Within DFT-r2SCAN, tetragonal Sr₄Bi₂O (I4/mmm) is found to have a calculated VBM–CBM gap of 1.26 eV.
monoclinic Sc₇YN₈ (C2/m) was studied in PET-OMat-S (machine-learned potential), where its lowest zone-centre optic mode frequency (negative when imaginary) equals 135.9 cm^-1.
Within DFT-PBE, orthorhombic BaAg₂ZrTe₄ (Cmm2) is found to have a unit cell dimension a of 8.814 angstrom, a b-axis length of 10.64 angstrom, a length of lattice vector c of 6.108 angstrom, a mass per unit volume of 5.537 g/cm3, an average nearest-neighbour interatomic distance of 2.848 angstrom and a shortest center-to-vertex distance in the Te coordination polyhedron of 2.731 angstrom.
Within DFT-PBE, tetragonal PbGe (I4̄m2) is found to have a mass per unit volume of 8.797 g/cm3, an average nearest-neighbour interatomic distance of 2.980 angstrom, a unit cell dimension a of 5.741 angstrom, a length of lattice vector c of 3.205 angstrom and a mean bond length between the Ge site and its 6 nearest neighbours of 3.055 angstrom.
Within DFT-PBEsol, monoclinic Ga₂Al₅As₇ (C2) (C2 ordered phase, 52% dissimilar pairs) is found to have a volume per atom of 23.0 A^3/atom.
Within GW (G0W0 from PBE), tetragonal ordered Ge₀.₅Si₀.₅S₂ (I4̄) (+3% strain applied along the [001] axis) is found to have a calculated Eg (direct) of 3.951 eV.
Within DFT-PBE, TiC (P63/mmc) (-2% biaxial strain in the (10-10) plane) is found to have an electronic density of states near the Fermi level (within about 0.2 eV) of 0.123 states/eV per atom.
Within DFT-PBEsol, rhombohedral BaHfO₂ (R3m) is found to have an average electron speed at the Fermi level of 2.030 10⁵ m/s.